XeF2/Si(100) adsorption system, bare p(2×2) substrate with buckled dimers, coverage 0.85 per nm², reacted: split into Xe (unbound) and 2 × F (on Si), 2 Xe-F bonds opened by rev-vdW-DF2//r²SCAN+rVV10 (remark: the same calculation in r2SCAN+rVV10 missed its lab check) → adsorption energy of the reacted state relative to the gas-phase molecule (negative if exothermic) -7.85 eV
gas-phase reaction CH2CHCHCCCH2 → CH2CHCCCCH + H2 by PBE0-D3(BJ) → magnitude of the imaginary frequency at the transition state 1213 cm-1, shortest C-H distance in the transition state (breaking bond) 1.563 Å, longest C-H distance in the transition state (breaking bond) 1.575 Å, H–H distance of the newly forming bond in the transition structure 0.954 Å
gas-phase dissociative electron attachment e⁻ + GeMe3(SiH3) → GeMe3⁻ + SiH3 by B2GP-PLYP-D3(BJ)//ωB97X-D3(BJ) (remark: not checked against measurements) → minimum energy thermochemically required for the reaction at 0 K 2.00 eV
monoclinic HfO2, substitutional carbon on the oxygen site, C relaxed away from the three-coordinate oxygen site, resembling a vacancy–interstitial complex, +4 charge state, 1×10²⁰ defects per cm³, electron–phonon scattering not included by r²SCAN + T-matrix and Boltzmann transport (remark: this method missed its lab check on dopants that give free carriers; the defect's scattering is probably a little low; the host's anharmonic force constants fit less well than usual) → mean phonon-defect scattering rate τ⁻¹ at 1.5 THz from the force-constant perturbation V_K alone 16 ns⁻¹, mean phonon-defect scattering rate τ⁻¹ at 2 THz from the force-constant perturbation V_K alone 59 ns⁻¹, mean phonon-defect scattering rate τ⁻¹ at 3 THz from the force-constant perturbation V_K alone 110 ns⁻¹, mean phonon-defect scattering rate τ⁻¹ at 4 THz from the force-constant perturbation V_K alone 130 ns⁻¹, mean phonon-defect scattering rate τ⁻¹ at 6 THz from the force-constant perturbation V_K alone 160 ns⁻¹, mean phonon-defect scattering rate τ⁻¹ at 8 THz from the force-constant perturbation V_K alone 180 ns⁻¹
self-trapped-hole peroxide state (q = +2) in a-In-Ga-Zn-O with In:Ga:Zn = 1:3:6, charge +2, as a peroxide ion, with O bonded to Zn at 2.00 Å, Ga at 2.04 Å, Zn at 2.38 Å, and O bonded to Zn at 2.00 Å, Zn at 2.19 Å, Zn at 2.27 Å by r²SCAN (remark: a learned potential made the glass; the holes would rather be in the valence band) → O–O bond length 1.513 Å, highest harmonic vibrational frequency of the defect atoms (host fixed) 761 cm-1, Bader charge averaged over those O atoms -0.71 e
Ta(NH)F4* → TaNF4* + H* on the N-terminated ε-TaN(10-11) surface by rev-vdW-DF2 (remark: this method puts whole depositions too far uphill) → Δ_rE for separately adsorbed species -0.90 eV
bare AlN (10-10) substrate, surface Al atom (bonded to 3 N, and to O of the adsorbate; 0.1 Å below the adsorbate-free surface's top heavy atom) beside intact adsorbed EtOH, coverage 1.08 × 10¹⁴ cm⁻² by HSE06 ΔSCF on r²SCAN+rVV10 geometries (remark: its lab check passed, but had no case like this; its calibration, in a metal, may not carry over; at best metastable, as a reacted form is lower) → binding energy E_b of the aluminum 2p3/2 level with respect to the vacuum level of the surface without adsorbates (calibrated to one measured line) 78.06 eV
amorphous indium gallium zinc oxide with an atomic ratio of In:Ga:Zn = 3:1:2, O atom (bonded to 3 In and 1 Zn; 3.23 Å from the defect) at interstitial H (charge -1; as a hydroxyl; nearest metals In at 2.6 Å, In at 2.7 Å, In at 3.0 Å, In at 3.0 Å and In at 3.1 Å) by r²SCAN (remark: such values missed their lab check; a learned potential made the glass; the structure isn't a minimum in HSE06; it may ionize in a larger cell; metals trap two of the electrons, and in HSE06 such forms are almost never as stable as charge +1; includes a lasting rearrangement of the glass) → electric quadrupole coupling constant C_Q of the O-17 nucleus 3.21 MHz, electric-field-gradient (EFG) asymmetry η 0.78